1. gaseous S(OEt)2, name: diethoxosulfur: binary-encounter-Bethe (BEB) theory on Hartree-Fock orbitals with an ωB97M-V threshold (remark: this method missed its lab check) maximum total EI cross section 16.5 Å²
2. monoclinic ZrO2, Ga substituting for Zr, spin-polarized, total moment 1 μB at charge state 0 and 0 μB at charge state -1: HSE06 + one-dimensional multiphonon theory (remark: the same atoms are lower as another defect; the host also self-traps holes; from an extrapolated curve; near or past the s-wave limit, so it only shows fast capture; such values missed their lab check badly, and real capture can be far faster) σp (direct multiphonon, 300 K, q = -1) 4.5e-13 cm², σp (direct multiphonon, 150 K, q = -1) 8.7e-13 cm², σp (direct multiphonon, 450 K, q = -1) 3.1e-13 cm², direct multiphonon rate coefficient for hole capture at T = 300 K into the defect with initial charge q = -1 2.9e-06 cm³/s, local Arrhenius activation energy of the cross-section for capturing a hole at charge -1, near 300 K -0.02 eV
3. Si vacancy with added 2 H near the interface of nitrided SiO2 on 4H-SiC(11-20), d = 2.2 Å into 4H-SiC from interface 1: HSE06 hybrid DFT (remark: one site in one model; a metastable level; the defect moves or rebonds away from this site; includes a wider rearrangement of the stack; this method missed its lab check) defect level (+2/+1) above EV of 4H-SiC 0.93 eV
4. Si(100)-2×1 surface saturated with H–Si–Si–NH2 dimers, all oriented the same way within a row, F atom (in C4F6; bonded to C; one of 6 alike) of reacted hexafluorobutadiene (turned into C4H4F6N2 (with H4N2 from the slab, on Si)), adsorbed at an areal density of 0.85/nm²: r²SCAN ΔSCF on r²SCAN+rVV10 geometries (remark: its lab check passed, but had no case like this; other products may be lower) EB(F 1s) (adsorbate-free surface E_vac = 0, calibrated to one experimental line) 690.99 eV
5. non-crystalline In-Zn oxide of metal composition In:Zn = 1:3, Zn atom (neighbours O at 1.95, 1.99, 2.04 and 2.07 Å; nearest metal Zn at 2.81 Å; 2.44 Å from the defect) at interstitial H (charge +1; as a hydroxyl; nearest metals Zn at 2.4 Å, Zn at 2.4 Å, Zn at 2.5 Å, Zn at 2.5 Å and In at 3.0 Å): r2SCAN meta-GGA (remark: not checked against measurements; a learned potential made the glass; includes a lasting rearrangement of the glass; without the cell's charged background, about 0.2 eV higher per unit of positive charge; with the core hole its sign may differ) initial-state zinc 1s core-electron binding energy minus its mean value in the film without defects 0.08 eV, Zn 1s binding energy shift without final-state effects, relative to the same atom in the absence of the defect 0.35 eV
6. Ge(111) with a monolayer of H (one on each outermost Ge atom), etch step F2(g) → F (on a further Ge) + F (on a further Ge), with the surface's Ge-H parted, and Ge-H and H-F formed (the first reaction of F2 near the Ge-Ge back bond of (*Ge)GeF3; once the site has reacted with 2 HF), computational cell spanning 1.25 nm² in the surface plane: rev-vdW-DF2//r²SCAN+rVV10 (remark: not checked against measurements) adsorption energy ΔE_ads of the unreacted species (more negative = more strongly bound) -0.09 eV, relative energy of the product (separated reactants = 0) -4.91 eV
7. Si on Hf's site near the interface of monoclinic HfO2(001) on amorphous SiO2, d = 3.9 Å from interface 1 into the monoclinic HfO2 layer, site with 7 O nearest neighbours: r2SCAN meta-GGA (remark: one site in one model; shallow levels aren't counted; includes a wider rearrangement of the stack) preferred charge state with EF at the top of the valence band of monoclinic HfO2 2 e, equilibrium charge state q for EF at the monoclinic HfO2 CBM -2 e
8. non-crystalline In-Zn oxide of metal composition In:Zn = 1:5, O atom (bonded to 1 In and 3 Zn; 3.13 Å from the defect) at an O vacancy with one H 2.2 Å away (charge -1; as H on metal; the missing O was bonded to 4 Zn; the metals nearest to the vacant site are Zn at 1.6 Å, Zn at 1.6 Å, Zn at 1.9 Å, Zn at 2.3 Å and Zn at 3.4 Å): LAK on r²SCAN geometries (remark: such values missed their lab check; a learned potential made the glass; it may ionize in a larger cell; metals trap two of the electrons, and in HSE06 such forms are almost never as stable as charge +1) ¹⁷O C_Q -2.17 MHz